Calculated properties

We ran ωB97M-V//ωB97X-D3(BJ) on gaseous CrBr2 (name: chromium dibromide) and found that its contribution of chromium 3d atomic orbitals to the molecular orbital holding the excess electron in the relaxed anion is 64 %, its contribution of chromium 4s atomic orbitals to the molecular orbital holding the excess electron in the relaxed anion is 33 % and its rms radius of the added electron's orbital at the anion equilibrium geometry is 1.4 Å.
We ran ωB97M-V//ωB97X-D3(BJ) on gaseous CrO2Br2 (name: dibromodioxochromium) and found that its contribution of chromium 3d atomic orbitals to the molecular orbital holding the excess electron in the relaxed anion is 60 %, its contribution of bromine 4p atomic orbitals to the molecular orbital holding the excess electron in the relaxed anion is 19 %, its contribution of oxygen 2p atomic orbitals to the molecular orbital holding the excess electron in the relaxed anion is 17 %, its share of the attached electron's orbital in the relaxed anion not accounted for by the isolated atoms' occupied shells is 5 % and its rms radius of the added electron's orbital at the anion equilibrium geometry is 1.5 Å.